First-principles data

When a Rh_Si center in 4H-SiC (P6_3mc) (on the hexagonal site of Si, net spin 0 μB at charge +1 and 1 μB at charge 0) is calculated with HISS + one-dimensional multiphonon theory with HSE06 coupling (remark: from an extrapolated curve; other routes probably dominate; such values missed their lab check badly, and real capture can be far faster), the direct multiphonon capture cross-section at 300 K (electron capture at charge +1) is 6.9e-22 cm².
We ran DD-r2SCAN + one-dimensional multiphonon theory with HSE06 coupling on As on Si's site next to interstitial C in diamond cubic Si (Fd-3m) (net spin 1 μB at charge 0 and 0 μB at charge -1) (remark: it has rearranged away from the named sites; other routes probably dominate; such values missed their lab check badly, and real capture can be far faster) and found that its direct multiphonon capture cross-section at 300 K (electron capture at charge 0) is 2.4e-16 cm².
We ran HISS + one-dimensional multiphonon theory with HSE06 coupling on interstitial Ta in monoclinic HfO2 (P21/c) (net spin 0 μB at charge +1 and 1 μB at charge 0) (remark: a lower electronic state was found; the carrier changes its orbital on the way; from an extrapolated curve; near or past the s-wave limit, so it only shows fast capture; such values missed their lab check badly, and real capture can be far faster) and found that its direct multiphonon capture cross-section at 300 K (electron capture at charge +1) is 2.4e-13 cm².
We ran r2SCAN + one-dimensional multiphonon theory with HSE06 coupling on the C_Si-H_i associate in beta-Si3N4 (net spin 1 μB at charge 0 and 0 μB at charge -1, in a metastable form at charge 0) (remark: it has rearranged away from the named sites; one charge is never the lowest (negative U); from an extrapolated curve; other routes probably dominate; near or past the s-wave limit, so it only shows fast capture; such values missed their lab check badly, and real capture can be far faster) and found that its direct multiphonon capture cross-section at 300 K (hole capture at charge -1) is 5e-14 cm².